Q: What does HSE06 + Boltzmann transport with a constant relaxation time give for Cu4Hf3Si4 (Immm) (r2SCAN-optimized geometry with lattice parameters a < b < c) (remark: the same calculation in r2SCAN missed its lab check on Hall coefficients for a constant mean free path)?
A: The ordinary weak-field Hall coefficient at 295 K (negative if electron-like) (field along a) is 0.210 ×10⁻¹⁰ m³/C, the ordinary weak-field Hall coefficient at 295 K (negative if electron-like) (field along b) is 3.37 ×10⁻¹⁰ m³/C, the ordinary weak-field Hall coefficient at 295 K (negative if electron-like) (field along c) is 7.78 ×10⁻¹⁰ m³/C and the ordinary weak-field Hall coefficient at 295 K (negative if electron-like) (averaged over directions) is 3.79 ×10⁻¹⁰ m³/C.

Q: What does r2SCAN + SOC + Boltzmann transport with a constant relaxation time give for Bi2Ge3Te6 (R3m) (r2SCAN-optimized geometry) (remark: the same calculation in r2SCAN missed its lab check on Hall coefficients for a constant mean free path; without dispersion, so weakly bound layers or chains may lie too far apart; its Fermi surface is small, so slight doping could change this greatly; it has a gap, or nearly one, in some functional, so may be no metal; a component's sign depends on the scattering that is assumed)?
A: The ordinary weak-field Hall coefficient at 295 K (negative if electron-like) (field along a) is -234 ×10⁻¹⁰ m³/C, the ordinary weak-field Hall coefficient at 295 K (negative if electron-like) (field along c) is 705 ×10⁻¹⁰ m³/C and the ordinary weak-field Hall coefficient at 295 K (negative if electron-like) (averaged over directions) is 78.8 ×10⁻¹⁰ m³/C.

Q: What does LAK + Boltzmann transport with a constant relaxation time give for PtTe (R-3m) (r2SCAN structure) (remark: the same calculation in r2SCAN missed its lab check on Hall coefficients for a constant mean free path; without dispersion, so weakly bound layers or chains may lie too far apart)?
A: The ordinary weak-field Hall coefficient at 295 K (negative if electron-like) (field along a) is 1.63 ×10⁻¹⁰ m³/C, the ordinary weak-field Hall coefficient at 295 K (negative if electron-like) (field along c) is 1.96 ×10⁻¹⁰ m³/C and the ordinary weak-field Hall coefficient at 295 K (negative if electron-like) (averaged over directions) is 1.74 ×10⁻¹⁰ m³/C.

Task: estimate the PBEsol + Boltzmann transport with a constant relaxation time result for CsCl-type AgZn (r2SCAN-optimized geometry) (remark: the same calculation in r2SCAN missed its lab check on Hall coefficients for a constant mean free path; the mean Hall coefficient's sign depends on the scattering that is assumed).
Answer: ordinary weak-field Hall coefficient at 295 K (negative if electron-like) 0.034 ×10⁻¹⁰ m³/C

Task: estimate the r2SCAN + Boltzmann transport with a constant mean free path result for Na2Ca2Ta3O10 (I4/mmm) (r2SCAN structure) (remark: this method missed its lab check; the mean Hall coefficient's sign depends on the scattering that is assumed; may not be converged; so anisotropic that a polycrystal's value can lie far from the mean; numerically unsure, as it hardly conducts in one direction).
Answer: ordinary weak-field Hall coefficient at 295 K (negative if electron-like) (field along a) -43.2 ×10⁻¹⁰ m³/C, ordinary weak-field Hall coefficient at 295 K (negative if electron-like) (field along c) -13.9 ×10⁻¹⁰ m³/C and ordinary weak-field Hall coefficient at 295 K (negative if electron-like) (averaged over directions) -33.4 ×10⁻¹⁰ m³/C

Task: estimate the r2SCAN + Boltzmann transport with electron-phonon scattering result for LuAg2 (I4/mmm) (remark: this method missed its lab check on Hall coefficients for a constant mean free path).
Answer: ordinary weak-field Hall coefficient at 295 K (negative if electron-like) (field along a) -3.18 ×10⁻¹⁰ m³/C, ordinary weak-field Hall coefficient at 295 K (negative if electron-like) (field along c) 0.998 ×10⁻¹⁰ m³/C, ordinary weak-field Hall coefficient at 295 K (negative if electron-like) (averaged over directions) -1.79 ×10⁻¹⁰ m³/C and phonon-limited Hall mobility at 295 K (from the means over directions) 24 cm²/(V s)

Task: estimate the LAK + Boltzmann transport with a constant mean free path result for Al4LuNi (Cmcm) (r2SCAN-relaxed structure, a < c < b) (remark: the same calculation in r2SCAN missed its lab check; so anisotropic that a polycrystal's value can lie far from the mean).
Answer: ordinary weak-field Hall coefficient at 295 K (negative if electron-like) (field along a) 1.56 ×10⁻¹⁰ m³/C, ordinary weak-field Hall coefficient at 295 K (negative if electron-like) (field along b) 1.62 ×10⁻¹⁰ m³/C, ordinary weak-field Hall coefficient at 295 K (negative if electron-like) (field along c) 1.51 ×10⁻¹⁰ m³/C and ordinary weak-field Hall coefficient at 295 K (negative if electron-like) (averaged over directions) 1.56 ×10⁻¹⁰ m³/C

Task: estimate the HSE06 + Boltzmann transport with a constant mean free path result for silver subfluoride (Ag2F) (r2SCAN-optimized geometry) (remark: the same calculation in r2SCAN missed its lab check; so anisotropic that a polycrystal's value can lie far from the mean).
Answer: ordinary weak-field Hall coefficient at 295 K (negative if electron-like) (field along a) -1.55 ×10⁻¹⁰ m³/C, ordinary weak-field Hall coefficient at 295 K (negative if electron-like) (field along c) -2.73 ×10⁻¹⁰ m³/C and ordinary weak-field Hall coefficient at 295 K (negative if electron-like) (averaged over directions) -1.95 ×10⁻¹⁰ m³/C

Q: What does LAK + Boltzmann transport with a constant mean free path give for Bi5Cu4S10 (C2/m) (crystal structure from r²SCAN, cell edges b, c, a in order of increasing length) (remark: the same calculation in r2SCAN missed its lab check; a component's sign depends on the scattering that is assumed; so anisotropic that a polycrystal's value can lie far from the mean)?
A: The ordinary weak-field Hall coefficient at 295 K (negative if electron-like) (averaged over directions) is 17.3 ×10⁻¹⁰ m³/C.

Q: What does PBEsol + Boltzmann transport with a constant relaxation time give for La2Rh3Si5 (Ibam) (r2SCAN-relaxed structure, c < a < b) (remark: the same calculation in r2SCAN missed its lab check on Hall coefficients for a constant mean free path)?
A: The ordinary weak-field Hall coefficient at 295 K (negative if electron-like) (field along a) is -2.58 ×10⁻¹⁰ m³/C, the ordinary weak-field Hall coefficient at 295 K (negative if electron-like) (field along b) is -1.75 ×10⁻¹⁰ m³/C, the ordinary weak-field Hall coefficient at 295 K (negative if electron-like) (field along c) is -0.039 ×10⁻¹⁰ m³/C and the ordinary weak-field Hall coefficient at 295 K (negative if electron-like) (averaged over directions) is -1.46 ×10⁻¹⁰ m³/C.

Q: What does PBEsol + Boltzmann transport with a constant mean free path give for Ga2LaRh3 (P6/mmm) (r2SCAN-optimized geometry) (remark: the same calculation in r2SCAN missed its lab check; may not be converged; so anisotropic that a polycrystal's value can lie far from the mean)?
A: The ordinary weak-field Hall coefficient at 295 K (negative if electron-like) (field along a) is -0.401 ×10⁻¹⁰ m³/C, the ordinary weak-field Hall coefficient at 295 K (negative if electron-like) (field along c) is 10.8 ×10⁻¹⁰ m³/C and the ordinary weak-field Hall coefficient at 295 K (negative if electron-like) (averaged over directions) is 3.33 ×10⁻¹⁰ m³/C.

Q: What does PBEsol + Boltzmann transport with a constant relaxation time give for In2LiPt (Fm-3m) (r2SCAN-optimized geometry) (remark: the same calculation in r2SCAN missed its lab check on Hall coefficients for a constant mean free path)?
A: The ordinary weak-field Hall coefficient at 295 K (negative if electron-like) is 1.81 ×10⁻¹⁰ m³/C.